Computed values

IGZO (space group P2/m, no. 10), sulfur atom occupying an oxygen lattice site (S$_\text{O}$), with its cations ordered, on the O site with 3 In + 1 Zn neighbours at a mean 2.12 Å, net spin 0 μB at charge +4 and 1 μB at charge +3 / HSE06 (remark: it has rearranged away from the named sites; one charge is never the lowest (negative U); an unsure charge correction; from an extrapolated curve; such barriers missed their lab check, and real ones can be far lower) / classical thermal barrier for electron capture from the 1D configuration-coordinate model, starting charge state +4 0.20 eV / electron capture barrier from Marcus theory (initial charge state +4) 0.21 eV / activation barrier for capture of a hole at charge +3, Marcus model 0.01 eV
corundum (aluminum oxide), selenium atom occupying an oxygen lattice site (Se$_\text{O}$), net spin 1 μB at charge +1 and 0 μB at charge 0 / HISS (remark: one charge is never the lowest (negative U); such barriers missed their lab check, and real ones can be far lower) / classical hole capture barrier at charge 0 from the configuration coordinate diagram 0.64 eV / activation barrier for capture of a hole at charge 0, Marcus model 0.52 eV